formula; case; theory; remark; transition-state energy relative to the gas-phase reactant [eV]
reaction HCl* → Cl* + H* on Al-terminated θ-CuAl2(001) precovered with 5.5 Cl per nm²; 1.46 nm² cell; RPBE//rev-vdW-DF2; any barrier to entering the layer is left out; 0.55
decomposition of *HCOOH to *HCO and *OH on CO-modified Rh(111) (CO coverage 6.0 nm⁻²); 1.01 nm² cell; rev-vdW-DF2; "this method missed its lab check on clean surfaces' barriers; the barrier may be too high, as the path starts above the reactants' lowest state; any barrier to entering the layer is left out"; -0.22
the reaction TaCp(CO)4* → TaCp(CO)3* + CO* on Al-terminated Al3Ta(110); -; RPBE//rev-vdW-DF2; -; 1.37
dissociation of adsorbed SiHI3 into adsorbed SiHI2 and adsorbed I on the Si-terminated (021) surface of C49-TiSi2 (indexed with a < c < b); -; RPBE//rev-vdW-DF2; the saddle is mainly another motion than the bond's breaking; 0.66
Si2H6(ads) → 2 SiH3(ads) on Mo(110) with 8.0 preadsorbed O atoms per nm²; 1.12 nm² cell; r2SCAN+rVV10//rev-vdW-DF2; "the same calculation in rev-vdW-DF2 missed its lab check on clean surfaces' barriers; the layer rearranges into a higher form than its reference, and a lower one may exist"; -2.01
reaction Hdmap* → dmap* + H* on Cu(111); Hdmap: 1-dimethylamino-2-propanol, dmap: 1-dimethylamino-2-propoxide; RPBE//rev-vdW-DF2; -; 1.82
the reaction NH3* → NH2* + H* on Ru(0001) precovered with 1.3 dmbd per nm²; 1.59 nm² cell, dmbd: 2,3-dimethylbutadiene; r2SCAN+rVV10//rev-vdW-DF2; "the same calculation in rev-vdW-DF2 missed its lab check on clean surfaces' barriers; any barrier to entering the layer is left out"; 0.15
the reaction Ir(MeCp)(cod)* → Ir(cyclo[CCH2CH2CHCHCH2CH2CH])(MeCp)* + H* on Ir(111) precovered with 0.6 (MeCp) per nm²; 1.61 nm² cell, cod: 1,5-cyclooctadiene; RPBE//rev-vdW-DF2; any barrier to entering the layer is left out; 2.48
SiI2* → SiI* + I* on Ni/Si-terminated NiSi(111); -; optB88-vdW//rev-vdW-DF2; "the same calculation in rev-vdW-DF2 missed its lab check; the saddle has no imaginary mode on a rigid slab; the surface itself rearranges; the barrier may be too low, as DFT didn't follow the whole path"; -2.62
Si3H8* ⟶ SiH3SiHSiH3* + H* dissociation on the mixed Ru/Si-terminated (110) facet of RuSi (CsCl type); -; optB88-vdW//rev-vdW-DF2; "the same calculation in rev-vdW-DF2 missed its lab check; the surface itself rearranges; it probably has a faster way to split"; -2.88
AlClI2* → AlI2* + Cl* on Al/Co-terminated CoAl(110); -; rev-vdW-DF2; this method missed its lab check; -2.49
dissociation of adsorbed WOBr4 into adsorbed WBr4 and O on W(110); -; rev-vdW-DF2; "this method missed its lab check; only an estimate, as no saddle converged; a reactant or product has no intact minimum"; -5.06
MoO2Cl2(ads) → MoOCl2(ads) + O(ads) on MoSi2(112) (tetragonal, Si termination, H precoverage 7.3 nm⁻²); 1.24 nm² cell; r2SCAN+rVV10//rev-vdW-DF2; "the same calculation in rev-vdW-DF2 missed its lab check on clean surfaces' barriers; the surface itself rearranges; the layer rearranges into a higher form than its reference, and a lower one may exist"; -2.69
reaction Al(CH3CH(CH2)CH3)2(CH3)* → Al(CH3CH(CH2)CH3)(CH3)* + CH3CH(CH2)CH3* on Al-terminated Al3Ti(110); -; RPBE//rev-vdW-DF2; -; 0.71
CpH(ads) → Cp(ads) + H(ads) on Si-terminated CoSi2(111); -; RPBE//rev-vdW-DF2; -; 0.86
elementary step SiBr2I2* + * → SiBr2I* + I* on NbSi2(10-12) with Si termination; -; RPBE//rev-vdW-DF2; -; 0.36
reaction CoCp2* → Co(cyclo[CCHCHCHCH])(Cp)* + H* on Co/Si-terminated CoSi(100); -; r2SCAN+rVV10//rev-vdW-DF2; "the same calculation in rev-vdW-DF2 missed its lab check; the slab's lower magnetic state isn't used"; -1.26
surface reaction cyclo[CH(SiH3)CHCHCHCH](ads) → Cp(ads) + SiH3(ads) on Si-terminated MnP-type RhSi(011) (b < a < c setting); -; r2SCAN+rVV10//rev-vdW-DF2; "the same calculation in rev-vdW-DF2 missed its lab check; it probably has a faster way to split; only an estimate, as no saddle converged"; -1.67
SiI3CH3* → SiI2CH3* + I* on the Si-terminated tetragonal WSi2(112) surface; -; RPBE//rev-vdW-DF2; -; 0.62